Simulation summary

According to r2SCAN meta-GGA, MnNiAu [Imm2] has a principal EFG component V_zz at the Au site of -11.5 ×10²¹ V/m², a gold electric field gradient (EFG) asymmetry parameter of 0.62, a magnitude of the Au quadrupole coupling constant of 152 MHz and a highest NQR transition frequency for Au of 80.7 MHz.
According to r²SCAN+rVV10, the 197Au Mössbauer effect in CsRbAuCl [R3m] has an Au quadrupole splitting of 0.20 mm/s, a principal EFG component V_zz at the Au site of 1.85 ×10²¹ V/m² and a gold electric field gradient (EFG) asymmetry parameter of 0.00.
At the r2SCAN meta-GGA level, Al8SiO14 [Pmc2_1] shows a refractive index for light polarized along the a axis of 1.649, a n (E ∥ b) of 1.622 and an index of refraction for c-polarized light of 1.622.
At the r2SCAN meta-GGA level, ζ-vanadium(V) oxide (V2O5) shows a 50 K vibrational entropy of 7.0 J/(mol K).
At the r²SCAN+SOC level, Y2Fe15Co2 [R-3m] shows a local orbital moment on Y for spin quantisation along the c axis of -0.008 μ_B and an Y orbital moment for magnetization along the a axis of -0.007 μ_B.
At the r²SCAN+U level, Mn3In2O8 [P-1] shows a minimum Mn–O interatomic distance of 1.87 angstrom and a minimum In–O interatomic distance of 2.09 angstrom.
According to r2SCAN meta-GGA, ZrTaV4 [F-43m] has a ratio of bulk modulus to shear modulus of 7.82, a transverse elastic wave velocity v_t of 1.58 km/s, an average sound velocity of 1.80 km/s and a Θ_D of 214 K.
At the r²SCAN+SOC level, FeRh3 [Cmmm] shows a Fe orbital moment for magnetization along the a axis of 0.068 μ_B and a local orbital moment on Fe for spin quantisation along the c axis of 0.060 μ_B.
At the r²SCAN+rVV10 and r²SCAN level, HgCd2S3 [Cmc2_1] shows a polaron-renormalised hole mass of 1.3 m_0.
At the r2SCAN meta-GGA level, IrPt3B2 [C2/m] shows a principal EFG component V_zz at the Ir site of -18.7 ×10²¹ V/m², an iridium electric field gradient (EFG) asymmetry parameter of 0.01, a magnitude of the Ir quadrupole coupling constant of 369 MHz and a highest NQR transition frequency for Ir of 184 MHz.
At the r²SCAN+SOC level, MnNi5Ge [P4/mmm] shows a local orbital moment on Mn for spin quantisation along the c axis of 0.016 μ_B and a Mn orbital moment for magnetization along the a axis of 0.016 μ_B.
At the r2SCAN meta-GGA level, the 197Au Mössbauer effect in Mg3AuGa [C2/m] shows an Au quadrupole splitting of 1.10 mm/s, a principal EFG component V_zz at the Au site of 9.14 ×10²¹ V/m² and a gold electric field gradient (EFG) asymmetry parameter of 0.92.
According to r²SCAN+rVV10 with HSE06 band edges, the orthorhombic ZnSb(010)/tetragonal InGaAs2(100) [zincblende (110)] interface (remark: this method missed its lab check) has a hole barrier from ZnSb into InGaAs2 of 0.32 eV and an electron barrier from InGaAs2 into ZnSb of 0.33 eV.
According to HSE06 hybrid DFT, K2Hg2F7 [Cmmm] has a maximum absolute local magnetic moment on F (atomic-sphere integration) of 0.30 μ_B and a maximum absolute local magnetic moment on Hg (atomic-sphere integration) of 0.16 μ_B.
At the r²SCAN+rVV10 level, ordered Ba2As0.5P0.5 [P4/mmm] shows a magnetization of 0.002 T and a spin polarization at the Fermi level of -13 %.
According to r2SCAN meta-GGA, BaRhIrCu [R3m] has a principal EFG component V_zz at the Ir site of 19.3 ×10²¹ V/m², an iridium electric field gradient (EFG) asymmetry parameter of 0.00, a magnitude of the Ir quadrupole coupling constant of 381 MHz and a highest NQR transition frequency for Ir of 191 MHz.